At the LAK with a full core hole on r²SCAN geometries level, an O atom (of a hydroxyl; neighbours Ga at 2.09 Å (which has 5 O), In at 2.11 Å (5 O), Zn at 2.23 Å (5 O); H at 0.991 Å; 0.99 Å from the defect) at interstitial H (charge +1; as a hydroxyl; nearest metals In at 2.5 Å, Ga at 2.6 Å, Ga at 2.7 Å, Zn at 2.7 Å and In at 3.0 Å) in amorphous form of InGaZnO4 (spectral broadening 1 eV, measured ZnO peak used as the energy calibration standard) (remark: such values missed their lab check; a learned potential made the glass) shows a leading-edge position of the O K-edge XAS at σ_abs = 0.25 Mb of 533.18 eV, a centroid energy of the O K-edge absorption spectrum between 528 and 548 eV of 539.22 eV, an O K-edge XANES peak energy (peak 1 of 2) of 536.6 eV and an energy position of oxygen K-edge XANES peak 2 of 2 of 538.8 eV.
At the r²SCAN with half a core hole level, an O atom (neighbours Ga at 1.84 Å (which has 5 O), In at 2.10 Å (5 O), In at 2.11 Å (5 O)) in In-Ga-Zn oxide (amorphous, 5:1:3 metal atomic ratio) (defect-free, melt-quenched sample 4, broadened by 1 eV, energy scale aligned to the experimental peak of ZnO) (remark: such values missed their lab check; a learned potential made the glass) shows a leading-edge position of the O K-edge XAS at σ_abs = 0.25 Mb of 531.85 eV, a centroid energy of the O K-edge absorption spectrum between 528 and 548 eV of 538.74 eV, an O K-edge XANES peak energy (peak 1 of 3) of 533.1 eV, an energy position of oxygen K-edge XANES peak 2 of 3 of 535.1 eV and a position of the 3rd of 3 oxygen K-edge X-ray absorption peaks of 537.9 eV.
According to LAK with a full core hole on r²SCAN geometries, an O atom (neighbours Ga at 1.79 Å (which has 4 O), Zn at 2.03 Å (4 O), In at 2.06 Å (5 O); 2.32 Å from the defect) at an O vacancy (charge +2; the missing O was bonded to 2 In, 1 Ga and 1 Zn; nearest metals Ga at 2.1 Å, In at 2.4 Å, In at 2.5 Å, Zn at 2.7 Å and In at 3.0 Å) in In-Ga-Zn oxide (amorphous, 4:2:3 metal atomic ratio) (spectral broadening 1 eV, measured ZnO peak used as the energy calibration standard) (remark: such values missed their lab check; a learned potential made the glass) has a leading-edge position of the O K-edge XAS at σ_abs = 0.25 Mb of 531.90 eV, a centroid energy of the O K-edge absorption spectrum between 528 and 548 eV of 538.48 eV, an O K-edge XANES peak energy (peak 1 of 3) of 535.1 eV, an energy position of oxygen K-edge XANES peak 2 of 3 of 538.9 eV and a position of the 3rd of 3 oxygen K-edge X-ray absorption peaks of 546.7 eV.
At the r²SCAN with a full core hole level, an O atom (neighbours Ga at 1.88 Å (which has 4 O), Ga at 1.89 Å (4 O), Zn at 1.99 Å (4 O)) in In-Ga-Zn oxide (amorphous, 2:1:2 metal atomic ratio) (defect-free, melt-quenched sample 1, broadened by 1 eV, energy scale aligned to the experimental peak of ZnO) (remark: such values missed their lab check; a learned potential made the glass) shows a leading-edge position of the O K-edge XAS at σ_abs = 0.25 Mb of 532.84 eV, a centroid energy of the O K-edge absorption spectrum between 528 and 548 eV of 538.43 eV, an O K-edge XANES peak energy (peak 1 of 3) of 534.8 eV, an energy position of oxygen K-edge XANES peak 2 of 3 of 536.9 eV and a position of the 3rd of 3 oxygen K-edge X-ray absorption peaks of 543.9 eV.
At the r²SCAN with half a core hole level, an O atom (of a hydroxyl; neighbours Ga at 1.96 Å (which has 4 O), Ga at 2.15 Å (6 O), Ga at 2.25 Å (5 O); H at 0.979 Å; 0.98 Å from the defect) at interstitial H (charge +1; as a hydroxyl; nearest metals Ga at 2.5 Å, Ga at 2.7 Å, Ga at 2.8 Å, Ga at 2.8 Å and Ga at 2.8 Å) in amorphous form of Ga2O3 (spectral broadening 1 eV, measured ZnO peak used as the energy calibration standard) (remark: such values missed their lab check; a learned potential made the glass) shows a leading-edge position of the O K-edge XAS at σ_abs = 0.25 Mb of 534.82 eV, a centroid energy of the O K-edge absorption spectrum between 528 and 548 eV of 540.34 eV, an O K-edge XANES peak energy (peak 1 of 5) of 536.5 eV, an energy position of oxygen K-edge XANES peak 2 of 5 of 538.0 eV, a position of the 3rd of 5 oxygen K-edge X-ray absorption peaks of 539.4 eV and a position of the 4th of 5 absorption peaks at the O K edge of 540.7 eV.
At the r²SCAN with half a core hole level, an O atom (of a hydroxyl; neighbours Zn at 2.06 Å (which has 5 O), Ga at 2.08 Å (5 O), In at 2.12 Å (6 O); H at 0.997 Å; 1.0 Å from the defect) at interstitial H (charge +1; as a hydroxyl; nearest metals Zn at 2.5 Å, Ga at 2.5 Å, In at 2.6 Å, Ga at 2.7 Å and In at 2.8 Å) in In-Ga-Zn oxide (amorphous, 2:1:1 metal atomic ratio) (spectral broadening 1 eV, measured ZnO peak used as the energy calibration standard) (remark: such values missed their lab check; a learned potential made the glass) shows a leading-edge position of the O K-edge XAS at σ_abs = 0.25 Mb of 534.36 eV, a centroid energy of the O K-edge absorption spectrum between 528 and 548 eV of 540.33 eV and an energy of the absorption maximum in the single-peaked O K-edge spectrum of 541.3 eV.
According to LAK with a full core hole on r²SCAN geometries, an O atom (of a hydroxyl; neighbours Ga at 1.85 Å (which has 4 O), In at 2.11 Å (6 O); H at 1.003 Å; 1.0 Å from the defect) at interstitial H (charge +1; as a hydroxyl; nearest metals Ga at 2.5 Å, Ga at 2.5 Å, In at 2.6 Å, Ga at 2.9 Å and Ga at 3.3 Å) in In-Ga-Zn oxide (amorphous, 1:2:1 metal atomic ratio) (spectral broadening 1 eV, measured ZnO peak used as the energy calibration standard) (remark: such values missed their lab check; a learned potential made the glass) has a leading-edge position of the O K-edge XAS at σ_abs = 0.25 Mb of 533.63 eV, a centroid energy of the O K-edge absorption spectrum between 528 and 548 eV of 540.03 eV, an O K-edge XANES peak energy (peak 1 of 3) of 534.9 eV, an energy position of oxygen K-edge XANES peak 2 of 3 of 539.6 eV and a position of the 3rd of 3 oxygen K-edge X-ray absorption peaks of 544.3 eV.
According to r²SCAN with a full core hole, an O atom (neighbours In at 2.14 Å (which has 5 O), In at 2.18 Å (6 O), In at 2.29 Å (4 O), In at 2.34 Å (6 O); 2.76 Å from the defect) at an O vacancy (charge 0; the missing O was bonded to 3 In; nearest metals In at 1.7 Å, In at 2.0 Å, In at 2.1 Å, In at 3.7 Å and In at 3.7 Å) in amorphous In-Ga oxide (In:Ga = 3:1) (1 eV broadening, energy scale calibrated to ZnO's measured peak) (remark: such values missed their lab check; a learned potential made the glass; the structure isn't a minimum in HSE06; it may ionize in a larger cell) has a leading-edge position of the O K-edge XAS at σ_abs = 0.25 Mb of 531.19 eV, a centroid energy of the O K-edge absorption spectrum between 528 and 548 eV of 537.62 eV, an O K-edge XANES peak energy (peak 1 of 3) of 533.3 eV, an energy position of oxygen K-edge XANES peak 2 of 3 of 535.3 eV and a position of the 3rd of 3 oxygen K-edge X-ray absorption peaks of 537.3 eV.
At the LAK with a full core hole on r²SCAN geometries level, an O atom (of a hydroxyl; neighbours Zn at 2.03 Å (which has 4 O), Zn at 2.04 Å (4 O), Zn at 2.09 Å (4 O); H at 1.003 Å; 1.0 Å from the defect) at interstitial H (charge +1; as a hydroxyl; nearest metals Zn at 2.3 Å, Zn at 2.4 Å, Zn at 2.4 Å, Zn at 2.6 Å and Zn at 2.6 Å) in amorphous indium-zinc oxide (1:3 In:Zn) (spectral broadening 1 eV, measured ZnO peak used as the energy calibration standard) (remark: such values missed their lab check; a learned potential made the glass) shows a leading-edge position of the O K-edge XAS at σ_abs = 0.25 Mb of 533.75 eV, a centroid energy of the O K-edge absorption spectrum between 528 and 548 eV of 539.51 eV and an energy of the absorption maximum in the single-peaked O K-edge spectrum of 539.1 eV.
According to r²SCAN with half a core hole, an O atom (neighbours Ga at 1.91 Å (which has 4 O), Zn at 1.98 Å (4 O), Zn at 2.11 Å (4 O), In at 2.45 Å (6 O), Zn at 2.45 Å (4 O)) in amorphous In-Ga-Zn oxide (In:Ga:Zn = 1:1:2) (defect-free, quenched sample 3, rearranged to a lower form, 1 eV broadening, energy scale calibrated to ZnO's measured peak) (remark: such values missed their lab check; a learned potential made the glass) has a leading-edge position of the O K-edge XAS at σ_abs = 0.25 Mb of 532.17 eV, a centroid energy of the O K-edge absorption spectrum between 528 and 548 eV of 538.45 eV, an O K-edge XANES peak energy (peak 1 of 4) of 534.8 eV, an energy position of oxygen K-edge XANES peak 2 of 4 of 536.2 eV, a position of the 3rd of 4 oxygen K-edge X-ray absorption peaks of 538.1 eV and a position of the 4th of 4 absorption peaks at the O K edge of 546.5 eV.